DFT results

| Compound | Symmetry | Functional | Result |
|---|---|---|---|
| Ca4Sb2Te | I-42d | r²SCAN | calculated density 4.14 g cm⁻³; ΔE vs. competing phases -15 meV atom⁻¹; cohesive energy 3.68 eV per atom |
| Ba₂CuCd | P6₃/mmc, #194 | vdW-DF-cx | calculated density 4.91 g cm⁻³; total DOS at the Fermi energy 0.94 per eV per atom |
| TaNb₂C₃ | Immm, #71 | r²SCAN | calculated density 9.95 g cm⁻³; ΔE vs. competing phases 15 meV atom⁻¹; cohesive energy 7.93 eV per atom; total DOS at the Fermi energy 0.33 per eV per atom |
| GaAlSb₂ | P4̄m2, #115 | r²SCAN | calculated density 4.84 g cm⁻³; ΔE vs. competing phases 3 meV atom⁻¹; cohesive energy 3.13 eV per atom |